{"compound": "RuSi", "space_group": "Pm-3m", "system": "dissolved Au, rich limits set by the pure elements or spontaneous vacancies, ignoring other compounds", "method": "optB86b-vdW on r2SCAN geometries", "remark": "the same calculation in r2SCAN missed its lab check; may not be converged with the cell's size; this route is in doubt", "equilibrium activation energy of diffusion by Ru vacancies, from its most stable site (Ru-rich) [eV]": 5.45, "equilibrium activation energy of diffusion by Si vacancies, from its most stable site (Ru-rich) [eV]": 2.07, "equilibrium activation energy of diffusion by Ru vacancies, from its most stable site (Si-rich) [eV]": 3.92, "equilibrium activation energy of diffusion by Si vacancies, from its most stable site (Si-rich) [eV]": 2.95}
{"compound": "Ru2Al3", "space_group": "I4/mmm", "system": "dissolved Na, rich limits set by the pure elements or spontaneous vacancies, ignoring other compounds", "method": "RPBE on r2SCAN geometries", "remark": "the same calculation in r2SCAN missed its lab check; this route is in doubt", "equilibrium activation energy of diffusion by Ru vacancies, from its most stable site (Ru-rich) [eV]": 5.72, "equilibrium activation energy of diffusion by Al vacancies, from its most stable site (Ru-rich) [eV]": 2.69, "equilibrium activation energy of diffusion by Ru vacancies, from its most stable site (Al-rich) [eV]": 3.06, "equilibrium activation energy of diffusion by Al vacancies, from its most stable site (Al-rich) [eV]": 5.64}